Calculated properties

Q: What does r2SCAN give for Bi₂Gd₃O₈ in #8?
A: The largest spin moment within a sphere is 6.87 μB.

Q: What does r2SCAN give for Al₂La₃Sn₂ in #71?
A: The largest spin moment within a sphere is 0.20 μB.

Q: What does r2SCAN+rVV10 give for Rb2La2US6 in C2/m?
A: The largest spin moment within a sphere is 1.91 μB.

Task: estimate the r2SCAN+U result for CaF₅Mn in #15.
Answer: largest spin moment within a sphere 3.25 μB, mean spin splitting in the top 1 eV of filled states 0.004 eV and mean spin splitting in the bottom 1 eV of empty states 0.004 eV

Q: What does r2SCAN+U give for BaCuCo2F8 in P-1?
A: The largest spin moment within a sphere is 2.57 μB.

Task: estimate the r2SCAN+U result for Ba₂Fe₃O₈ in #2.
Answer: largest spin moment within a sphere 3.30 μB

Q: What does r2SCAN+U give for BNa₂O₅U in #63?
A: The largest spin moment within a sphere is 0.78 μB.

Task: estimate the r2SCAN+rVV10 result for Cs3Ce2ScTe6 in C2/m.
Answer: largest spin moment within a sphere 1.05 μB

Q: What does r2SCAN give for CrMn₂V₆ in #12?
A: The largest spin moment within a sphere is 2.20 μB.

Task: estimate the r2SCAN+U result for O₄PuRb₂ in #139.
Answer: largest spin moment within a sphere 1.87 μB

Q: What does r2SCAN+U give for MgO₁₀P₂V₂ in #14?
A: The largest spin moment within a sphere is 0.73 μB and the best other order less best altermagnet is -4.1 meV per magnetic atom.

Q: What does r2SCAN give for BCCo₂La in #63?
A: The largest spin moment within a sphere is 0.87 μB.

Q: What does r2SCAN+U give for Ba₂NpO₆Zn in #225?
A: The largest spin moment within a sphere is 1.06 μB.

Q: What does r2SCAN give for Ba₂Cu₂F₁₂Ga in #2?
A: The largest spin moment within a sphere is 1.02 μB.

Q: What does r2SCAN+U give for CuO₂Pd in #53?
A: The largest spin moment within a sphere is 0.64 μB and the best other order less best altermagnet is -5.4 meV per magnetic atom.

Task: estimate the r2SCAN result for Al₅GaV₆ in #71.
Answer: largest spin moment within a sphere 1.54 μB

Q: What does r2SCAN+U give for CaMnO₆Te in #149?
A: The largest spin moment within a sphere is 2.61 μB.

Task: estimate the r2SCAN+U result for Cu₂O₅Pt in #15.
Answer: largest spin moment within a sphere 0.87 μB and best other order less best altermagnet -51 meV per magnetic atom

Q: What does r2SCAN give for Ni(IO3)2 in P21?
A: The largest spin moment within a sphere is 1.65 μB and the best other order less best altermagnet is -1.5 meV per magnetic atom.

Q: What does r2SCAN give for CdO₆Ra₂Ru in #225?
A: The largest spin moment within a sphere is 1.06 μB.

Task: estimate the r2SCAN+U result for NH4NaMnP2O7·3H2O in Cc.
Answer: largest spin moment within a sphere 4.28 μB, mean spin splitting in the top 1 eV of filled states 0.001 eV, mean spin splitting in the bottom 1 eV of empty states 0.006 eV and best other order less best altermagnet 0.0 meV per magnetic atom

Q: What does r2SCAN+rVV10 give for CsCoNpSe3 in Cmcm?
A: The largest spin moment within a sphere is 3.26 μB and the best other order less best altermagnet is -26 meV per magnetic atom.

Q: What does r2SCAN give for GeRh₂V in #59?
A: The largest spin moment within a sphere is 1.23 μB.

Task: estimate the r2SCAN+U result for Ba₂GaMoO₆ in #139.
Answer: largest spin moment within a sphere 0.52 μB

Task: estimate the r2SCAN result for WMoCo6 in Pmm2.
Answer: largest spin moment within a sphere 1.53 μB

Task: estimate the r2SCAN+U result for FeO₈PuSc₂ in #65.
Answer: largest spin moment within a sphere 3.93 μB

Q: What does r2SCAN give for Ca₃Fe₂N₄ in #44?
A: The largest spin moment within a sphere is 1.78 μB and the best other order less best altermagnet is -4.9 meV per magnetic atom.

Q: What does r2SCAN give for Fe₂SbZr₅ in #140?
A: The largest spin moment within a sphere is 2.34 μB and the best other order less best altermagnet is -133 meV per magnetic atom.

Q: What does r2SCAN+rVV10 give for Ce₂MnSe₆Tl₃ in #12?
A: The largest spin moment within a sphere is 4.45 μB.

Q: What does r2SCAN+U give for CoCu₂O₃ in #59?
A: The largest spin moment within a sphere is 2.56 μB and the best other order less best altermagnet is -99 meV per magnetic atom.

Task: estimate the r2SCAN+rVV10 result for Cl₅PdRa in #71.
Answer: largest spin moment within a sphere 0.20 μB

Q: What does r2SCAN+rVV10 give for Cs₂O₃Rh in #63?
A: The largest spin moment within a sphere is 0.42 μB.